Q: What does r2SCAN+rVV10 give for a (110)-oriented surface of HfSeS in I4/m?
A: The E$_{surf}$ is 0.5 J/m^2.

Q: What does r2SCAN+rVV10 give for NaLaSiSe$_{4}$ in P2$_{1}$?
A: The D$_{calc}$ is 4.51 g/cm^3, the formation energy with respect to competing phases is -7 meV/atom and the cohesive energy is 4.40 eV atom⁻¹.

Task: estimate the optB86b-vdW result for Y$_{2}$GeI$_{2}$ in R$\bar{3}$m.
Answer: D$_{calc}$ 5.23 g/cm^3 and formation energy with respect to competing phases -47 meV/atom

Q: What does NEVPT2 give for BaMg2(SO4)3 in R-3c?
A: The E(³T_2) of Ni²⁺ is 0.78 eV, the Ni²⁺ ³T_1(F) absorption band energy is 1.34 eV and the ligand-field excitation energy to the ³T_1(P) state of nickel(II) is 3.05 eV.

Task: estimate the r2SCAN+rVV10 result for CaYCuI$_{6}$ in P312.
Answer: heat of formation -1.3 eV atom⁻¹

Task: estimate the r2SCAN+rVV10 result for BaRuP in P4/mmm (spin-unpolarized).
Answer: cell volume per atom 27 Å³/atom

Q: What does HSE give for uranyl chloride in Pnma?
A: The calculated bandgap energy is 3.4 eV.

Q: What does VASP (PBE) give for the type-B CoSi$_{2}$/Si interface at a doping concentration of 3 × 10²⁰ cm⁻³?
A: The energy depth of E$_{F}$ within the slab's own electronic bands is 0.00 eV and the decimal logarithm of the specific contact resistivity ρ$_{c}$ on the p-doped semiconductor is -8.97 Ω cm².

Task: estimate the GGA-PBE result for BaRhPb in P4/nmm.
Answer: net magnetization 0.0 μB per atom

Q: What does r²SCAN give for interstitial H in ScIr3B4 in P63/m?
A: The E$_{bind}$ (single H interstitial) is -1.39 eV, the relaxation volume of one H interstitial is 3.1 Å^3 and the change in total magnetic moment of the cell on adding one H atom is 0.00 Bohr magnetons.

Task: estimate the the study of a defect (r2SCAN+rVV10, against HSE06's band edges, with one trapped carrier's self-interaction removed) result for K on Ba's site in Ba3Se2F2 in R-3m.
Answer: energy of formation of the defect with the Fermi energy at the gap centre, in the growth limit that favours it -0.25 eV, peak emission energy E$_{em}$ 2.34 eV and classical energy barrier to non-radiative capture at the defect 3.31 eV

Task: estimate the r²SCAN result for LaPt$_{2}$Al$_{2}$ in P4/nmm.
Answer: heat of formation -1.2 eV atom⁻¹